Computed values

We ran r²SCAN+rVV10 on interstitial Cl in rock-salt PbSe (Fm-3m) (remark: the guest may have taken a host atom's site) and found that its QTAIM charge of the Cl atom with the defect in the +1 charge state is -0.69 e.